Computed values

r²SCAN gives CaBi2O6 (space group P-31m) a V/N of 14.7 Å³ per atom.